Calculated properties

compound  system  functional  remark  result
first saddle point along the path for aqueous-phase Si–N cleavage by H2F3⁻ in a Si(NH2)2(OH)–NH2 cluster representing silicon nitride  3 further explicit waters, etchant at 1 mol/L, associative path; at this point: Si-F forms  B3LYP-D4/C-PCM  -  Si-N distance (bond to the leaving group) 1.719 Å; magnitude of the imaginary frequency 137 cm-1; Si-F distance (forming bond) 2.430 Å; angle between the forming bond and the bond to the leaving group 78 degrees
InP (indium phosphide)  N at the P position next to O at the P position, charge 0, spin 1/2, about Cs symmetry, nucleus: In with 1 N at 2.25 Å and 2 P at 2.63 Å, with the most spin  r2SCAN on HSE06 geometries  the isotropic part lacks core polarization; in a test radical the isotropic part was over 25% off the all-electron value  isotropic ¹¹⁵In hyperfine coupling a 3353 MHz; axial ¹¹⁵In hyperfine coupling b (A∥ = a + 2b) 82.3 MHz